First-principles data

hybrid DFT (HSE06) predicts that Ca$_2$RhH$_7$ in Fm-3m has a calculated smallest direct band-gap energy E$_g$,dir of 1.80 eV.
hybrid DFT (HSE06) gives LuSiB$_3$O$_8$ in Pna2$_1$ a calculated bandgap energy of 7.7 eV.
DFT (r2SCAN) gives TaGaAl$_2$ in I4/mmm a total magnetic moment per atom of 0.0 μB/atom.
PBEsol with the coupling to phonons predicts that La$_6$InAl in P4/mmm has a Sommerfeld constant γ of 75.84 mJ/(mol K²).